First-principles data

optPBE-vdW gives Sc3HfZn4 in P4/mmm an atomic volume of 19 Å3/atom.
HSE06 gives CrAl₁₂ in Im-3 (remark: doubtful: it includes the strain energy of another functional's geometry) a formation energy per atom of 0.0 eV atom⁻¹.
PET-MAD-S 1.6 (machine-learned potential) gives ordered Sn₀.₅Ge₁.₅Pb₃ in I-4m2 (-3% biaxial strain in the (001) plane) a strain-induced change in total energy of 10.14 meV/atom and a mean biaxial stress (tension positive) of -1.524 GPa.
r²SCAN predicts that FeSnPb in Ima2 (remark: doubtful: it includes the strain energy of another functional's geometry) has a formation energy per atom of 0.3 eV atom⁻¹.
PET-OMat-S (machine-learned potential) gives ZrVTi₂Si₄ in Pmmm an atomic volume of 15 Å3/atom.
LDA predicts that In₂BiSb in P-4m2 has an atomic volume of 36 Å3/atom.
LDA predicts that cubic BaFeO₃ (-1.2% uniaxial strain along [111]) has a density of electronic states g(E) within roughly 0.2 eV on either side of the Fermi level of 0.251 states/eV per atom, a spin polarization near EF of -25.77 % and a largest on-site spin moment of 2.739 Bohr magnetons.
PET-OMat-S (machine-learned potential) predicts that ordered Ti₂Ga₀.₅Al₀.₅N in P-6m2 has a bulk modulus B0 of 146 GPa.
r2SCAN+SOC predicts that ordered HfSe₀.₅Te₀.₂₅S₁.₂₅ in Cm (remark: doubtful: it includes the strain energy of another functional's geometry) has a formation energy per atom of -1.6 eV atom⁻¹.
r²SCAN gives V₆O in P-31m (on the lattice of Fe6O) a ⟨dNN⟩ of 1.947 Å and a mean first-shell distance at the V site of 1.947 Å.
HSE06 predicts that LuBiO₄ in P2₁/c (-0.5% uniaxial strain along [001]) has a theoretical band gap Eg of 2.4 eV.
HSE06 predicts that Eu₂ZnH₆ in P-3m1 has a total magnetic moment per atom of 1.6 μB per atom.